DFT results

Crystal & Space group & Case & Theory & Remark & Mean transverse strain ε$_{trans}$ [%] \\
\hline
36H-silicon carbide & - & +4.5% [0001] uniaxial strain & HSE06 hybrid DFT & - & -0.321 \\
Co$_2$InMnN & P4/mmm, tetragonal & -0.8% [001] uniaxial strain & DFT (PBEsol) & - & 0.152 \\
AlAs$_2$B$_4$Sb$_3$ & R3m, rhombohedral & +0.75% [11$\bar{2}$0] uniaxial strain & DFT (PBEsol) & doubtful: the cells may differ in a second way, such as a distortion that only some of them made, so their differences needn't come from the stated change & -0.190 \\
Sc8Fe3RuPd4 & I4/mmm & +0.5% uniaxial strain along [001] & r2SCAN meta-GGA & - & -0.126 \\
PtS$_4$Sn & P$\bar{4}$m2, tetragonal & +1% [001] uniaxial strain & HSE06 hybrid DFT & - & -0.272 \\
AgFLaSb & P4/nmm, tetragonal & -1% [001] uniaxial strain & r2SCAN meta-GGA & - & 0.317 \\
LaAlS3 & R-3c & +3% uniaxial strain along [1-100] & HSE06 hybrid DFT & - & -0.876 \\
HNbSSe & R3m, rhombohedral & -1.5% [11$\bar{2}$0] uniaxial strain & HSE06+D3 & - & 0.299 \\
Ti5Co4Ag & P4/mmm & +1% uniaxial strain along [110] & DFT (PBEsol) & - & -0.370 \\
AlB$_2$Ga$_2$P$_5$ & R3m, rhombohedral & -1% [0001] uniaxial strain & r2SCAN meta-GGA & - & 0.200 \\
Al$_2$Hf$_6$Pt & P$\bar{6}$2m, hexagonal & -0.8% [1$\bar{1}$00] uniaxial strain & r2SCAN meta-GGA & - & 0.239 \\
Al4SiC4 & P63mc & +1% uniaxial strain along [0001] & HSE06 hybrid DFT & - & -0.102 \\
CrN$_4$RuV$_2$ & P3m1, trigonal & -2.4% [1$\bar{1}$00] uniaxial strain & r2SCAN meta-GGA & - & 0.571 \\
Hg$_5$MgSeTe$_5$ & P3m1, trigonal & -0.75% [1$\bar{1}$00] uniaxial strain & r2SCAN meta-GGA & - & 0.278 \\
Cd3Mg3S2Se4 & P3m1 & -2% uniaxial strain along [11-20] & HSE06 hybrid DFT & - & 0.678 \\
Y2Pt3PdAl2 & P3m1 & -0.5% uniaxial strain along [0001] & r2SCAN meta-GGA & - & 0.144 \\
SnTi$_2$ & P6$_3$/mmc, hexagonal & +3% [11$\bar{2}$0] uniaxial strain & r2SCAN meta-GGA & - & -0.702 \\
niobium monosulfide (NbS) & P$\bar{6}$m2, hexagonal & +0.75% [1$\bar{1}$00] uniaxial strain & r2SCAN meta-GGA & - & -0.189 \\
GaAl2P3 & P3m1 & -0.8% uniaxial strain along [0001] & r2SCAN meta-GGA & - & 0.158 \\
Ag$_2$Cu$_3$PdSn$_6$ & P3m1, trigonal & +1% [0001] uniaxial strain & r2SCAN meta-GGA & - & -0.249 \\
Au$_2$InPd & P3m1, trigonal & -1.5% [11$\bar{2}$0] uniaxial strain & r2SCAN meta-GGA & - & 0.826 \\
C$_5$CrMo$_2$Zr$_2$ & R3m, rhombohedral & +2% [0001] uniaxial strain & r2SCAN meta-GGA & - & -0.485 \\
Cs2ScI5 & P4/mmm & +1.5% uniaxial strain along [001] & HSE06 hybrid DFT & - & -0.303 \\
SnTi$_6$Zn & P4/mmm, tetragonal & -3% [001] uniaxial strain & r2SCAN meta-GGA & - & 1.278 \\